{"formula": "TiVGaC", "sg": "P63mc", "xc": "r2SCAN", "calculated band-gap energy [eV]": 0.00}
{"formula": "monoclinic Sr3Ga2O6", "sg": "C2/c, No. 15", "xc": "r2SCAN", "theoretical density [g cm⁻³]": 3.84, "formation energy ΔEcp relative to the most competing phases [meV/atom]": 183, "E_coh per atom [eV per atom]": 5.04}
{"formula": "cubic sodium tungstate (Na2WO4)", "sg": "Fd-3m, No. 227", "xc": "HSE06", "calculated band-gap energy [eV]": 6.76}
{"formula": "tetragonal ZrTiAs", "sg": "I4/mmm, No. 139", "xc": "OFR2", "theoretical density [g cm⁻³]": 6.79, "DOS at the Fermi level [per eV per atom]": 0.48}
{"formula": "MoBrCl3", "sg": "C2/m", "xc": "HSE06", "calculated smallest direct gap [eV]": 0.86}
{"formula": "AgTe5", "sg": "Cmcm", "case": "(021) surface", "xc": "r2SCAN+rVV10", "E_surf [J/m2]": 0.38}
{"formula": "Sc5S7", "sg": "P-1", "xc": "r2SCAN", "net magnetization [μB/atom]": 0.00}
{"formula": "cubic Co2FeAl", "sg": "Fm-3m, No. 225", "xc": "r2SCAN", "G [GPa]": 120, "Young's modulus [GPa]": 302}
{"formula": "Fe2O3", "sg": "Ia-3", "xc": "r2SCAN", "net magnetization [μB/atom]": 0.00, "measured": "Fe2O3 (phase not stated): saturation moment per atom = 0.48 μB (saturation moment at 0 K, printed per Fe atom, ferromagnetic form)"}
{"formula": "monoclinic Rb2Te5", "sg": "C2/m, No. 12", "xc": "AFQMC on cohesion (with the RPA's size correction)", "AFQMC cohesive energy [eV per atom]": 2.526, "ratio of the correlation contribution to the total cohesive energy [%]": 62}
{"formula": "trigonal GaCr3S6", "sg": "P3m1, No. 156", "xc": "PBEsol+DMFT at 600 K with a fixed double counting", "magnetic-ion contribution to the states at the poorer edge of the DMFT gap (0 if there is no gap or a wide band sets it) [%]": 54}
{"formula": "tetragonal BeIn2S4", "sg": "I-42m, No. 121", "xc": "HSE06", "remark": "with a line 86% as strong at 209 cm⁻¹", "HSE06 main Raman peak position in the region above 50 cm⁻¹ [cm⁻¹]": 338}